DFT results

Crystal	Case	Theory	Remark	Energy of the molecular precursor state relative to the gas-phase molecule plus the empty glass [eV]
amorphous organosilicate dielectric (SiCOH) averaging 0.33 methyl groups per silicon atom (simulated as Si30C10O55H30)	reaction Si-CH3 + HBr → Si-Br + CH4 of one molecule with one Si-CH3 bond, one representative site, d(Si–C) = 1.83 Å, attacked Si bound to 3 O + 1 C, leaving C to 3 H + 1 Si, ∠Si–C–X = 109°, 111°, 112°	r2SCAN on r2SCAN+rVV10 geometries	not checked against measurements; the glass is a bond-switching model	0.03
borophosphosilicate glass with three B and two P to 14 Si (modelled as Si28B6P4O75)	reaction B-O + H2S → B-SH + H-O of one molecule with one B-O bond, at one 1.36 Å bond picked as typical, with the attacked B bonded to 3 O, and the leaving O to 1 B and 1 Si at an angle of 137° to the bond	rev-vdW-DF2 on r2SCAN+rVV10 geometries	not checked against measurements; the glass is a bond-switching model	0.20
amorphous SiO2 with one OH group to six Si (modelled as Si36O75H6)	reaction Si-OH + CH3OH → Si-OCH3 + H2O of one molecule with one Si-OH bond, at one 1.61 Å bond picked as typical, with the attacked Si bonded to 4 O, and the leaving O to 1 H and 1 Si at an angle of 122° to the bond	rev-vdW-DF2 on r2SCAN+rVV10 geometries	not checked against measurements; the glass is a bond-switching model	0.02
amorphous phase of Zn2SiO4	reaction Si-O + NH3 → Si-NH2 + H-O of one molecule with one Si-O bond, single site picked for low TS energy, d(Si–O) = 1.6 Å, attacked Si coordination 4 O, leaving O coordination 1 Si + 1 Zn, ∠Si–O–Zn = 109°	r2SCAN+rVV10	not checked against measurements; a learned potential made the glass; other bonds change too; the search is unsure in glasses with a metal; includes a lasting rearrangement of the glass	-0.88
amorphous phase of GeSe	reaction Ge-Se + H2O → Ge-OH + H-Se of one molecule with one Ge-Se bond, at a typical bond of length 2.37 Å, where the Ge under attack has 2 Se and 2 Ge neighbors and the departing Se has 2 Ge, at 107° to the bond	r2SCAN+rVV10	not checked against measurements; a learned potential made the glass; other bonds change too	0.50
amorphous phase of HfSiO4	reaction Si-O + CH3OH → Si-OCH3 + H-O of one molecule with one Si-O bond, single typical site, bond length 1.66 Å, target Si coordination: 4 O, leaving O coordination: 1 Si and 2 Hf, angles to the bond at O: 100°, 101°	r2SCAN+rVV10	not checked against measurements; a learned potential made the glass; other bonds change too; the search is unsure in glasses with a metal	-0.50
amorphous phase of ZrSiO4	reaction Si-O + H2 → Si-H + H-O of one molecule with one Si-O bond, single typical site, bond length 1.65 Å, target Si coordination: 4 O, leaving O coordination: 1 Si and 2 Zr, angles to the bond at O: 98°, 139°	rev-vdW-DF2 on r2SCAN+rVV10 geometries	not checked against measurements; a learned potential made the glass; the search is unsure in glasses with a metal	0.23
amorphous silicon oxycarbide with 9% C and no H (modelled as Si42C10O64)	reaction Si-O + H2S → Si-SH + H-O of one molecule with one Si-O bond, at one 1.67 Å bond picked for a low transition state and for a low product, with the attacked Si bonded to 4 O, and the leaving O to 2 Si at an angle of 133° to the bond	r2SCAN on r2SCAN+rVV10 geometries	not checked against measurements; the glass is a bond-switching model	-0.21
amorphous phase of GeS2	reaction S-S + CH3OH → S-OCH3 + H-S of one molecule with one S-S bond, at one 2.06 Å bond picked as typical, with the attacked S bonded to 1 S and 1 Ge, and the leaving S to 2 S at an angle of 107° to the bond	PBE0-D3(BJ) on r2SCAN+rVV10 geometries	not checked against measurements; a learned potential made the glass	-0.50
amorphous phase of GeSe2	reaction Ge-Se + NH3 → Ge-NH2 + H-Se of one molecule with one Ge-Se bond, attack on Ge bonded to 4 Se, cleaving one typical 2.38 Å bond to Se that bridges 2 Ge at 80°	r2SCAN on r2SCAN+rVV10 geometries	not checked against measurements; a learned potential made the glass	-0.31
amorphous phase of CaMgSi2O6	reaction Si-O + NH3 → Si-NH2 + H-O of one molecule with one Si-O bond, at one 1.6 Å bond picked as typical, with the attacked Si bonded to 4 O, and the leaving O to 1 Si, 1 Mg and 1 Ca at angles of 118° and 144° to the bond	r2SCAN+rVV10	not checked against measurements; a learned potential made the glass; other bonds change too; the search is unsure in glasses with a metal	0.50
amorphous SiOCN containing 11 atomic percent hydrogen (modeled as Si40O40N18C10H14)	reaction Si-N + H2S → Si-SH + H-N of one molecule with one Si-N bond, one bond of length 1.75 Å, chosen for low product energy, between the attacked Si (bound to 2 O and 2 N) and the departing N (bound to 3 Si, at 125° and 126° to the bond)	r2SCAN on r2SCAN+rVV10 geometries	not checked against measurements; the glass is a bond-switching model	-0.25
amorphous hydrogenated silicon-rich nitride (SiN:H) with 13 atomic percent hydrogen (simulation cell Si52N56H16)	reaction Si-Si + NH3 → Si-NH2 + H-Si of one molecule with one Si-Si bond, at one 2.37 Å bond picked as typical, with the attacked Si bonded to 2 N and 2 Si, and the leaving Si to 1 H, 2 N and 1 Si at angles of 100°, 114° and 119° to the bond	rev-vdW-DF2 on r2SCAN+rVV10 geometries	not checked against measurements; the glass is a bond-switching model	-0.55
amorphous phase of Zr2Al2O7	reaction Zr-O + HBr → Zr-Br + H-O of one molecule with one Zr-O bond, for cleavage of one typical Zr–O bond of length 2.19 Å, Zr center bound to 7 O, departing O bound to 1 Al and 3 Zr, angles at O of 101°, 105° and 114° to the bond	r2SCAN on r2SCAN+rVV10 geometries	not checked against measurements; a learned potential made the glass; other bonds change too; the search is unsure in glasses with a metal	4.45
amorphous ZnSnO3	reaction Zn-O + NH3 → Zn-NH2 + H-O of one molecule with one Zn-O bond, at one 1.92 Å bond picked for a low transition state, with the attacked Zn bonded to 4 O, and the leaving O to 2 Zn and 1 Sn at angles of 123° and 125° to the bond	PBE0-D3(BJ) on r2SCAN+rVV10 geometries	not checked against measurements; a learned potential made the glass; other bonds change too; the search is unsure in glasses with a metal	0.19
methyl-terminated OSG (SiCOH) with Me/Si = 1.0 (Si22C22O33H66 cell)	reaction Si-CH3 + CH3OH → Si-OCH3 + CH4 of one molecule with one Si-CH3 bond, at one 1.84 Å Si–C linkage selected for a low-energy saddle point, target Si bonded to 3 O and 1 C, leaving C to 3 H and 1 Si, with Si–C–X angles of 111°, 111° and 112°	r2SCAN on r2SCAN+rVV10 geometries	not checked against measurements; the glass is a bond-switching model	-0.28